Computed values

According to PBE0-D3(BJ) on r²SCAN+rVV10 geometries, the reaction Si-O + NH3 → Si-NH2 + H-O of one molecule with one Si-O bond in ZrSiO4 glass (at one 1.67 Å bond chosen for a low-energy saddle point, where the Si under attack has 4 O neighbours and the leaving O has 1 Si and 2 Zr, its other bonds lying at 98° and 105° to this one) (remark: the same calculation in r2SCAN+rVV10 missed its lab check on reaction energies; a learned potential made the glass; other bonds change too; the search is unsure in glasses with a metal) has a reaction energy (from the free gas and the empty glass, negative if favourable) of -0.97 eV.

At the PBEsol level, the band of the wag of GeH2 bonded to Ge (mixed with the rock of GeH2 bonded to Ge; the lower in wavenumber of 2 such; one mode per cell) at the reacting site after the step Ge2H6(g) → Ge2H5* + H* (at the two atoms of one dimer (bare Si and bare Ge)) on adsorbate-free Si(001)-(2x1) (simulation cell of 2.4 nm²) (remark: not checked against measurements; the product may have lower forms; rough, from few k-points) shows an infrared intensity (per cell, summed over both in-plane directions) of 190 km/mol.

According to r2SCAN, an O atom (bonded to 3 In and 1 Ga at 1.97 to 2.22 Å) in amorphous In-Ga-Zn oxide (In:Ga:Zn = 3:2:1) (defect-free, quenched sample 4) (remark: such values missed their lab check; a learned potential made the glass) has a quadrupole coupling C_Q of ¹⁷O of 2.41 MHz and a field-gradient asymmetry η of 0.32.

According to r²SCAN with HSE06 band edges, interstitial Au in Ga7AlAs8 (F-43m) (an ordered alloy) (remark: a lower state may be missing) has a zero phonon line (hole capture at charge -1) of 1.07 eV, a relaxation energy (hole capture at charge -1) of 0.29 eV, a mean phonon energy (hole capture at charge -1) of 18 meV, a lower bound on the Huang Rhys factor (hole capture at charge -1) of 15.8, a classical barrier to nonradiative capture (hole capture at charge -1) of 0.51 eV and an emission width at 300 K (hole capture at charge -1) of 0.30 eV.

At the HSE06 level, a chromium substitutional on gallium (CrGa) in gallium monophosphide (charge -2, spin 5/2, about Td symmetry, nucleus: P with 4 Ga at 2.35 to 2.36 Å, 9.74 Å from the atom with the most spin, mean of 12 alike) (remark: the isotropic part lacks core polarization) shows a principal ³¹P hyperfine value (smallest in size) of 1.44 MHz, a principal ³¹P hyperfine value (middle in size) of 1.48 MHz and a principal ³¹P hyperfine value (largest in size) of 1.72 MHz.

At the optB88-vdW//rev-vdW-DF2 level, the reaction Co(tmeda)Cl* → CoCl* + tmeda* on Co(0001) (tmeda: tetramethylethylenediamine) (remark: this method puts whole depositions too far uphill; a pose with a barely broken bond is lower) shows a reaction energy (each species adsorbed separately) of 0.47 eV.

According to PBEsol on HSE06 geometries, a tantalum substitutional on hafnium (TaHf) in ordered Hf0.5Zr0.5O2 (Pc, #7) (polar orthorhombic phase, Hf and Zr in alternate (001) planes, charge 0, spin 1/2, about C1 symmetry, nucleus: Zr with 7 O at 2.04 to 2.26 Å, 3.46 Å from the atom with the most spin) (remark: hardly checked against measurements for such a metal; the isotropic part is numerically unsure by about 3 MHz; the isotropic part lacks core polarization) has an isotropic ⁹¹Zr hyperfine coupling a of -6.51 MHz.

At the HSE06 level, Fe on Si's site in Si2CN4 (Aea2) (remark: this method missed its lab check on levels) shows a zero phonon line (hole capture at charge -2) of 3.84 eV, a relaxation energy (hole capture at charge -2) of 0.71 eV, a mean phonon energy (hole capture at charge -2) of 110 meV, a lower bound on the Huang Rhys factor (hole capture at charge -2) of 6.5, a classical barrier to nonradiative capture (hole capture at charge -2) of 3.45 eV and an emission peak if radiative (hole capture at charge -2) of 3.13 eV.

According to r²SCAN+rVV10, yttrium- and tantalum-codoped HfO2, space group Pbcn (No. 60), cation-site fractions 6.25% Y and 6.25% Ta (film constrained in plane to the (001) net of the polar phase, biaxially strained by 0%, own lowest-energy orientation, alloy modeled by one Hf28Y2Ta2O64 SQS) has a volume per cation site of 37.04 Å³ and a mean in-plane stress (positive if tensile) of 4.7 GPa.

At the r²SCAN + T-matrix and Boltzmann transport level, a palladium substitutional on magnesium (PdMg) in magnesium monoxide (charge q = 0, 2S = 2, n_def = 1×10²⁰ cm⁻³) (remark: this method missed its lab check; leaves out scattering by the defect's spin or reorientation) shows a lattice thermal conductivity at 300 K (free paths limited by boundaries to 20 nm) of 17.0 W/(m K), a lattice thermal conductivity at 300 K (free paths limited by boundaries to 100 nm) of 25.8 W/(m K) and a lattice thermal conductivity at 300 K (free paths limited by boundaries to 1000 nm) of 33.5 W/(m K).

According to HSE06, Al on Si's site next to interstitial O in 4H-SiC (P63mc) (in its lowest form at each charge) (remark: not checked against measurements) has a change in formation energy at a hydrostatic volume change of -1.5% (charge +1, Fermi level at the valence band top) of 277 meV, a change in formation energy at a hydrostatic volume change of +1.5% (charge +1, Fermi level at the valence band top) of -269 meV, a change in formation energy at -2% biaxial strain in the (001) plane (charge +1, Fermi level at the valence band top) of 632 meV, a change in formation energy at +2% biaxial strain in the (001) plane (charge +1, Fermi level at the valence band top) of -492 meV, a change in formation energy at -1% strain under uniaxial stress along [100] in the most favourable orientation (charge +1, Fermi level at the valence band top) of 145 meV and a change in formation energy at +1% strain under uniaxial stress along [100] in the most favourable orientation (charge +1, Fermi level at the valence band top) of -101 meV.

According to HSE06 on r²SCAN+rVV10 geometries, zb-AlN:Li,Hf with Li on 2.08% and Hf on 4.17% of cation sites (zero stress, one Al45Hf2LiN48 special quasirandom structure (SQS)) (remark: not checked against measurements) has a highest filled level relative to the wurtzite phase's (aligned at the anions) of 0.07 eV and a lowest empty level relative to the wurtzite phase's (aligned at the anions) of -1.49 eV.

At the r2SCAN level, a cobalt substitutional on aluminum (CoAl) in rhodium aluminide (Pm-3m, #221) shows a Bader charge of Co of 0.42 e, a magnetic moment of Co of 2.05 μB, a relaxation volume of -0.2 Å³, a shortest Co-Rh distance of 2.61 Å and a shortest Co-Al distance of 2.94 Å.

At the BEEF-vdW on rescaled rev-vdW-DF2 geometries level, Cu substituting for one Ti atom at a depth of 5.1 Å in Si/Ti-terminated TiSi(210) (axes labelled so that b < c < a) (remark: the same calculation in rev-vdW-DF2 missed its lab check on pure metals) shows a substitution energy (Cu taken from solid Cu, Ti returned to solid Ti) of 2.84 eV.

At the r2SCAN level, interstitially incorporated H in amorphous In–Ga–Sn–Zn–O (atomic ratio In:Ga:Sn:Zn = 2:1:1:2) (remark: a learned potential made the glass; not checked against measurements) shows a standard deviation over sites of the lowest single-hop barrier (charge +1, the proton moves to another O) of 0.23 eV.

At the ωB97X-D3(BJ) level, the reactant complex of the gas-phase ligand exchange YCp3 + AlH3 → YHCp2 + AlH2Cp (S = 0) shows an entropy at 298 K and 1 bar relative to the separated reactants of -136.2 J/(mol K) and a total Hirshfeld charge on the first reactant's atoms of 0.30 e.

According to r²SCAN+rVV10, HfO2 in the antipolar Pbca structure, dual-substituted on the cation sublattice with 3.12% Si and 3.12% Ce (zero stress, one Hf30SiCeO64 special quasirandom structure (SQS)) has an effective coordination number of Si of 4.7, a mean bond length of Si of 1.770 Å, an effective coordination number of Hf of 6.8, a mean bond length of Hf of 2.133 Å, an effective coordination number of Ce of 6.7 and a mean bond length of Ce of 2.252 Å.

At the HSE06 on r²SCAN geometries level, an O atom (bonded to 3 In and 1 Ga at 2.04 to 2.32 Å) in In-Ga-O in the amorphous phase (In:Ga at. ratio 2:1) (defect-free quenched configuration #6) (remark: such values missed their lab check; a learned potential made the glass) shows a quadrupole coupling C_Q of ¹⁷O of -2.52 MHz.

At the r²SCAN+rVV10 on rev-vdW-DF2 geometries level, an ordered monolayer of the phosphonic acid C6H2F5O3P (R-PO(OH)2 → RPO3H* + H*, R = pentafluorophenyl, H* on a surface anion) on clean (-111) surface of monoclinic HfO2 (coverage 2.29 molecules nm⁻², 1 per surface cell) (remark: not checked against measurements; protons moved, so the layer isn't quite the equation's product) shows a reaction energy per molecule (from the uncoated surface and the gas, negative if favourable) of -4.40 eV.

At the HISS level, V_O + H near the Al2O3/GaN(0001) interface (a-Al2O3/GaN(0001) Ga-face, interface 1, 2.7 Å into the a-Al2O3) (remark: one site in one model; includes a wider rearrangement of the stack; a lower structure may be missing; the passivant doesn't stay bonded at the defect; its depth differs with its charge; not checked against measurements) shows a binding energy (positive if bound) relative to a free H atom (Fermi level at the VBM of GaN) of 3.81 eV and a binding energy (positive if bound) relative to a free H atom (Fermi level at mid-gap of GaN) of 1.78 eV.

At the r2SCAN level, N on O's site next to Si on La's site in hexagonal La2O3 (P-3m1) (charge +3, at a 4-fold site of O, C1 symmetry, local vibrational mode: the 5th highest of 5, shared by the defect's N and Si) (remark: its lab check passed, but had no case like this) shows a harmonic wavenumber of 702 cm-1, a harmonic wavenumber (¹⁵N in place of ¹⁴N at the defect's N) of 688 cm-1 and a harmonic wavenumber (³⁰Si in place of ²⁸Si at the defect's Si) of 697 cm-1.

According to r2SCAN, one Br atom captured by the Ta monovacancy in tantalum heminitride (P-31m, #162) (Br coordinated by 7 Ta and 4 N) has a shortest Br-Ta distance of 2.52 Å, a shortest Br-N distance of 2.52 Å and a distance of Br from the nearest ideal Ta site (a vacated one) of 0.89 Å.

According to HSE06 + transition-state theory with r²SCAN prefactors, two H trapped at one O vacancy in amorphous In–Ga–Zn–O with an In:Ga:Zn cation ratio of 1:1:4 (per-site values, averaged) (remark: a learned potential made the glass; not checked against measurements) has a log10 of the lowest-barrier hop's rate per second (charge 0, from two H on metals to one H on metal and a hydroxyl, at 100 °C) of -6.2, a log10 of the lowest-barrier hop's rate per second (charge 0, from two H on metals to one H on metal and a hydroxyl, at 250 °C) of -0.8 and a log10 of the lowest-barrier hop's rate per second (charge 0, from two H on metals to one H on metal and a hydroxyl, at 400 °C) of 2.3.

According to r²SCAN+rVV10, polar orthorhombic (Pca21) HfO2 with Al on 6.25% of the cation sites and W on 3.12% of the cation sites (stress-free, one quasi-random Hf29Al2WO64 cell, single domain, axis 1 the long one and 3 along the polarization as counted from fluorite) (remark: not checked against measurements) has an elastic constant C11 of 337 GPa, an elastic constant C22 of 398 GPa, an elastic constant C33 of 400 GPa, an elastic constant C23 of 129 GPa, an elastic constant C13 of 94 GPa and an elastic constant C12 of 123 GPa.

At the r2SCAN level, the recoil ejection of AlCl from the surface of chlorinated α-Al2O3(0001), with 5.1 terminal Cl and 5.1 bridging OH per nm² (kick along the outward normal to the group fragment of 1 Al and 1 Cl as a whole, which has 3 Al-O bonds to the surface and whose Al lies 2.09 Å below the highest atom, 1.37 nm² cell at 0 K) (remark: not checked against measurements) shows a frozen-atom removal energy (to take neutral fragment of 1 Al and 1 Cl far away with every atom frozen) of 10.96 eV.

According to rev-vdW-DF2, the dissociation of Ti(cyclo[CCHCHCHCHCH])* into Ti* and cyclo[CCHCHCHCHCH]* on the Si/Ti-terminated Ti5Si3(0001) surface (remark: this method puts whole depositions too far uphill; the program warned about an electronic state) has a reaction energy (each species adsorbed separately) of 0.35 eV.

According to r²SCAN+rVV10, rock salt ZnO with Sc on 12.5% of the cation sites and compensating vacancies on 6.25% of the cation sites (stress-free, one quasi-random Zn39Sc6O48 cell) has a volume per cation site of 19.57 Å³.

At the HSE06 level, the nitrogen-aluminum pair (NO–AlIn) in bixbyite diindium trioxide (charge 0, spin 1/2, on the In site with 6 O at a mean 2.18 Å, about C1 symmetry, nucleus: In with 5 O at 2.11 to 2.22 Å and 1 N at 2.47 Å, 2.47 Å from the atom with the most spin) (remark: the isotropic part lacks core polarization) shows a principal ¹¹⁵In hyperfine value (smallest in size) of -139 MHz, a principal ¹¹⁵In hyperfine value (middle in size) of -191 MHz and a principal ¹¹⁵In hyperfine value (largest in size) of -193 MHz.

According to rev-vdW-DF2, TaF5* ⟶ TaF4* + F* on a 15.7 nm⁻² F-precovered, Si-terminated TaSi2(10-12) surface (A = 1.53 nm²) (remark: this method missed its lab check on clean surfaces' barriers; the surface itself rearranges; the layer rearranges into a lower form than its reference; an adsorbed state may be short-lived; it may split as it lands; the layer has a lower arrangement that the search missed; counts from the reactant's rearranged layer; the search may have missed a lower arrangement of the layer; may include a further rebuilding of the surface) has an activation barrier from the adsorbed reactant of 0.57 eV.

At the r²SCAN with a full core hole level, an O atom (neighbours Ga at 1.83 Å (which has 4 O), Ga at 1.96 Å (5 O), Ga at 1.97 Å (5 O)) in Ga-Zn-O in the amorphous phase (Ga:Zn at. ratio 5:1) (defect-free quenched configuration #7, spectral broadening 1 eV, measured ZnO peak used as the energy calibration standard) (remark: not checked against measurements; a learned potential made the glass) shows a peak cross-section of the O K-edge absorption (1st of 3 peaks) of 1.02 Mb, a peak cross-section of the O K-edge absorption (2nd of 3 peaks) of 0.82 Mb and a peak cross-section of the O K-edge absorption (3rd of 3 peaks) of 0.46 Mb.

According to r²SCAN+rVV10, one HF molecule in GeO2 glass (at one cell's bottleneck, in a ring of 9 Ge and 9 O atoms, centred 2.08 Å from the nearest atom of the undisturbed glass, closest contact H to O 2.19 Å) (remark: not checked against measurements; a learned potential made the glass) has a barrier to permeation (highest point of the easiest path through the glass, relative to the free gas) of -0.21 eV, a barrier to diffusion (highest point of the easiest path through the glass, relative to the lowest site) of 0.58 eV and a zero-point correction to the barrier to permeation of 0.04 eV.

At the RPBE//rev-vdW-DF2 level, IrO(CH2CHCH2)(ads) → Ir(CH2CHCH2)(ads) + O(ads) on the Ir(100) surface (remark: this method puts whole depositions too far uphill) shows a reaction energy (each species adsorbed separately) of -0.07 eV.